C7H7LiO4 in P2_1/c was studied in r2SCAN+rVV10, where its V/N equals 9 Å³/atom. CsScSiS4 in P2_1/m was studied in r2SCAN+rVV10, where its V/N equals 25 Å³/atom.